Simulation summary

Q: What does transition-state theory on r²SCAN+rVV10 give for a single Cu adatom at an A step (with a square microfacet), with Zn in every second site of its edge, of Cu(111) (remark: this method missed its lab check on barriers; the added element's arrangement is assumed)?
A: The rate per path of hopping along the step's foot (25 °C) is 4e+06 s⁻¹, the rate per path of hopping along the step's foot (100 °C) is 6.3e+07 s⁻¹, the rate per path of hopping along the step's foot (250 °C) is 1.5e+09 s⁻¹ and the rate per path of hopping along the step's foot (400 °C) is 8.6e+09 s⁻¹.